DFT results

formula  symmetry  functional  remark  mixing energy relative to Sn2GeSi and Sn2GePb in the R-3m structure [meV per atom]
Sn4Ge2PbSi  Cm, #8  DFT-LDA  doubtful: it includes the strain energy of another functional's geometry  -0.186